Computed values

* RhCp(CO)2 adsorbed on Rh(111) precovered with 12.7 H per nm², A = 1.57 nm²: rev-vdW-DF2 shortest bond from adsorbate Rh to surface Rh 2.70 Å, shortest C-Rh distance (adsorbate C, surface Rh) 1.95 Å, longest Rh–C bond in the adsorbed species 2.33 Å, longest carbon-carbon bond length in the adsorbate 1.44 Å, r(C–O) within the adsorbate 1.18 Å